{"compound": "freestanding (1̄11)-oriented monoclinic ZrO₂ (P21/c) thin film with a thickness of 6 cation layers", "system": "each face with 2 H₂O taken up, 2 Al-for-Zr substitution plus 1 O vacancy per 44 Å² cell, subsurface dopants in the second cation layer", "method": "r²SCAN+rVV10", "remark": "not checked against measurements", "solution energy (taking up corundum and giving off monoclinic ZrO2) [eV per Al]": 1.102}